Calculations on the (210) face of Ti2MnCo (No. 225) with r2SCAN yield a vacuum work function of 3.87 eV. Calculations on the (118) face of MoCr2Mn2 (No. 139) with r²SCAN+rVV10 yield a vacuum work function of 3.99 eV. Calculations on the (001) face of CoTe2 (No. 61) with r²SCAN+rVV10 yield a vacuum work function of 4.61 eV. Calculations on the (11-23) face of Fe8Al (No. 148) with r2SCAN yield a vacuum work function of 3.91 eV.